Mg–Ag pair (neutral atoms, isolated), lowest electronic state found, relative to the separate atoms by scalar-relativistic Hartree-Fock (remark: not checked against measurements) -> interaction energy (1.1 Å apart) 64.37 eV, interaction energy (1.2 Å apart) 41.36 eV, interaction energy (1.3 Å apart) 26.90 eV, interaction energy (1.4 Å apart) 17.78 eV, interaction energy (1.5 Å apart) 11.93 eV, interaction energy (1.6 Å apart) 8.085 eV
Br–Xe pair (neutral atoms, isolated), lowest electronic state found, relative to the separate atoms by scalar-relativistic LDA (remark: not checked against measurements) -> interaction energy (0.3 Å apart) 10981.7 eV, interaction energy (0.35 Å apart) 7492.7 eV, interaction energy (0.4 Å apart) 5188.5 eV, interaction energy (0.45 Å apart) 3669.6 eV, interaction energy (0.5 Å apart) 2690.1 eV, interaction energy (0.6 Å apart) 1554.5 eV
an isolated pair of neutral C and Ru atoms, lowest electronic state found, relative to the separate atoms by scalar-relativistic LDA (remark: not checked against measurements) -> interaction energy (0.45 Å apart) 731.9 eV, interaction energy (0.5 Å apart) 541.0 eV, interaction energy (0.6 Å apart) 306.1 eV, interaction energy (0.7 Å apart) 172.5 eV, interaction energy (0.8 Å apart) 93.31 eV, interaction energy (0.9 Å apart) 48.06 eV
an isolated pair of neutral P and Hf atoms, lowest electronic state found, relative to the separate atoms by scalar-relativistic Hartree-Fock (remark: not checked against measurements) -> interaction energy (0.6 Å apart) 830.1 eV, interaction energy (0.7 Å apart) 489.9 eV, interaction energy (0.8 Å apart) 306.6 eV
an isolated pair of neutral Se and Sb atoms, lowest electronic state found, relative to the separate atoms by scalar-relativistic CCSD(T) (remark: not checked against measurements) -> interaction energy (0.35 Å apart) 7012.1 eV, interaction energy (0.8 Å apart) 524.5 eV, interaction energy (0.9 Å apart) 320.3 eV, interaction energy (1 Å apart) 200.2 eV, interaction energy (1.1 Å apart) 128.8 eV, interaction energy (1.2 Å apart) 84.46 eV
C–Cd pair (neutral atoms, isolated), lowest electronic state found, relative to the separate atoms by scalar-relativistic r2SCAN (remark: not checked against measurements) -> interaction energy (0.45 Å apart) 821.6 eV, interaction energy (0.5 Å apart) 616.2 eV, interaction energy (0.6 Å apart) 346.4 eV, interaction energy (0.7 Å apart) 197.2 eV, interaction energy (0.8 Å apart) 116.3 eV, interaction energy (0.9 Å apart) 71.20 eV
Fe–Tc pair (neutral atoms, isolated), lowest electronic state found, relative to the separate atoms by scalar-relativistic CCSD(T) (remark: not checked against measurements) -> interaction energy (1.3 Å apart) 18.27 eV, interaction energy (1.4 Å apart) 9.449 eV, interaction energy (1.6 Å apart) 2.116 eV
Ti–Kr pair (neutral atoms, isolated), lowest electronic state found, relative to the separate atoms by scalar-relativistic MP2 (remark: not checked against measurements) -> interaction energy (2.6 Å apart) 0.621 eV, interaction energy (2.8 Å apart) 0.403 eV, interaction energy (3 Å apart) 0.259 eV
an isolated pair of neutral P and Rb atoms, lowest electronic state found, relative to the separate atoms by scalar-relativistic Hartree-Fock (remark: not checked against measurements) -> interaction energy (1.8 Å apart) 7.292 eV, interaction energy (2 Å apart) 4.504 eV, interaction energy (2.2 Å apart) 2.720 eV, interaction energy (2.4 Å apart) 1.249 eV, interaction energy (2.6 Å apart) 0.454 eV
Ru–Ag pair (neutral atoms, isolated), lowest electronic state found, relative to the separate atoms by scalar-relativistic ωB97M-V (remark: not checked against measurements) -> interaction energy (0.8 Å apart) 566.6 eV, interaction energy (0.9 Å apart) 337.4 eV, interaction energy (1 Å apart) 208.2 eV, interaction energy (1.1 Å apart) 132.2 eV, interaction energy (1.2 Å apart) 85.50 eV, interaction energy (1.3 Å apart) 55.52 eV
Kr–Nb pair (neutral atoms, isolated), lowest electronic state found, relative to the separate atoms by scalar-relativistic CCSD(T) (remark: not checked against measurements) -> interaction energy (2.6 Å apart) 0.125 eV, interaction energy (2.8 Å apart) -0.013 eV
isolated neutral Ne–Ne atom pair, lowest electronic state found, relative to the separate atoms by scalar-relativistic r2SCAN (remark: this method missed its lab check on noble gases' repulsion below 80 eV) -> interaction energy (0.8 Å apart) 66.42 eV, interaction energy (0.9 Å apart) 50.05 eV, interaction energy (1 Å apart) 35.81 eV, interaction energy (1.1 Å apart) 23.67 eV, interaction energy (1.2 Å apart) 15.08 eV, interaction energy (1.3 Å apart) 9.513 eV